DFT results

compound & case & method & remark & reaction energy to separated products [eV] \\
\hline
(111)-oriented germanium in which every top surface atom carries one H atom & etch step (*Ge)GeH3 → *GeH + GeH2(g) (GeH2 leaving; once the site has reacted with 2 H2), 1.25 nm² surface cell & rev-vdW-DF2//r²SCAN+rVV10 & r2SCAN+rVV10 missed its lab check on desorption; may include the relief of strain in an etched pit & 1.82 \\